- ZnAg$_2$La$_8$ in C2/m: r2SCAN Zn 3d orbital occupancy per atom 9.9, occupied Zn 3d band center relative to the Fermi level -7.18 eV
- ZnSc$_2$Y in Immm: r2SCAN Y 4d orbital occupancy per atom 2.4, occupied Y 4d band center relative to the Fermi level -1.27 eV, Sc 3d orbital occupancy per atom 1.9, occupied Sc 3d band center relative to the Fermi level -0.83 eV, Zn 3d orbital occupancy per atom 9.9, occupied Zn 3d band center relative to the Fermi level -7.10 eV
- C$_2$H$_8$Br$_2$N$_4$S$_2$Se in P2$_1$/c: r2SCAN+rVV10 Se 4p orbital occupancy per atom 3.7, band center ε_4p − E$_{VBM}$ of occupied Se states -2.82 eV, S 3p orbital occupancy per atom 3.9, band center ε_3p − E$_{VBM}$ of occupied S states -2.91 eV, Br 4p orbital occupancy per atom 5.6, band center ε_4p − E$_{VBM}$ of occupied Br states -0.77 eV
- ZnTi$_2$Zr$_2$ in C2/c: r2SCAN Zr 4d orbital occupancy per atom 3.4, occupied Zr 4d band center relative to the Fermi level -1.45 eV, Ti 3d orbital occupancy per atom 2.9, occupied Ti 3d band center relative to the Fermi level -1.19 eV, Zn 3d orbital occupancy per atom 9.9, occupied Zn 3d band center relative to the Fermi level -6.97 eV
- Pt$_2$Eu$_2$O$_7$ pyrochlore: r2SCAN Eu 5d orbital occupancy per atom 1.1, occupied Eu 5d band center relative to the Fermi level -3.95 eV, Eu 4f orbital occupancy per atom 6.2, occupied Eu 4f band center relative to the Fermi level -1.47 eV, Pt 5d orbital occupancy per atom 7.6, occupied Pt 5d band center relative to the Fermi level -3.76 eV
- CrNi2Cu in P4/mmm: r2SCAN Cr 3d orbital occupancy per atom 5.1, occupied Cr 3d band center relative to the Fermi level -2.27 eV, Ni 3d orbital occupancy per atom 8.9, occupied Ni 3d band center relative to the Fermi level -1.89 eV, Cu 3d orbital occupancy per atom 9.7, occupied Cu 3d band center relative to the Fermi level -2.92 eV
- Sc$_2$YLa in Cmmm: r2SCAN Sc 3d orbital occupancy per atom 1.7, occupied Sc 3d band center relative to the Fermi level -0.71 eV
- VTlCs$_2$OF$_5$ in I4mm: r2SCAN+U V 3d orbital occupancy per atom 2.9, band center ε_3d − E$_{VBM}$ of occupied V states -3.26 eV, O 2p orbital occupancy per atom 4.7, band center ε_2p − E$_{VBM}$ of occupied O states -3.04 eV, F 2p orbital occupancy per atom 5.7, band center ε_2p − E$_{VBM}$ of occupied F states -4.04 eV
- GaPd$_6$Ba$_2$P in R$\bar{3}$m: r2SCAN Ba 5p orbital occupancy per atom 6.0, occupied Ba 5p band center relative to the Fermi level -13.46 eV, Pd 4d orbital occupancy per atom 9.4, occupied Pd 4d band center relative to the Fermi level -2.63 eV, Ga 4s orbital occupancy per atom 1.2, occupied Ga 4s band center relative to the Fermi level -6.80 eV
- Zr6InC in R-3: r2SCAN C 2p orbital occupancy per atom 3.3, occupied C 2p band center relative to the Fermi level -3.50 eV
- CaPbO3 in Pnma: r2SCAN Pb 6s orbital occupancy per atom 0.9, band center ε_6s − E$_{VBM}$ of occupied Pb states -6.68 eV, Pb 6p orbital occupancy per atom 0.9, band center ε_6p − E$_{VBM}$ of occupied Pb states -2.95 eV, O 2p orbital occupancy per atom 5.1, band center ε_2p − E$_{VBM}$ of occupied O states -1.46 eV
- Y4CuGa3 in P4/mmm: r2SCAN Y 4d orbital occupancy per atom 2.1, occupied Y 4d band center relative to the Fermi level -2.11 eV, Cu 3d orbital occupancy per atom 9.7, occupied Cu 3d band center relative to the Fermi level -2.95 eV, Ga 4s orbital occupancy per atom 1.2, occupied Ga 4s band center relative to the Fermi level -6.41 eV